DFT results

Compound	Symmetry	System	Functional	N(E) within ~0.4 eV of EF [states/eV per atom]
SrCu2O3	Pmmn	As substituting for O (6-fold site), 1 in 24	r2SCAN	0.300